Computed values

1. hafnium zirconium aluminum nitride (HfZrAl2N4) (space group R3m): r2SCAN meta-GGA density ρ 7.759 g/cm³, average nearest-neighbor distance 2.110 Å, unit-cell edge length a 3.043 Å, c lattice constant 30.40 Å, average Al-site bond length (6 nearest neighbors) 2.093 Å
2. cobalt ruthenium antimonide (CoRuSb2) (space group P2_1/m): r2SCAN meta-GGA density ρ 9.571 g/cm³, average nearest-neighbor distance 2.552 Å, unit-cell edge length a 5.622 Å, unit-cell edge length b 3.832 Å, c lattice constant 6.501 Å, conventional unit-cell parameter β 90.35 degrees
3. copper manganese oxide (Cu3MnO4) (space group Cmmm): DFT (PBEsol) density ρ 6.529 g/cm³, average nearest-neighbor distance 1.893 Å, unit-cell edge length a 5.782 Å, unit-cell edge length b 7.314 Å, c lattice constant 7.447 Å, average Cu-site bond length (6 nearest neighbors) 2.315 Å
4. Nb-Pt compound NbPt (space group P2/m): r2SCAN meta-GGA density ρ 14.77 g/cm³, average nearest-neighbor distance 2.796 Å, unit-cell edge length a 5.004 Å, unit-cell edge length b 2.796 Å, c lattice constant 7.097 Å, conventional unit-cell parameter β 102.0 degrees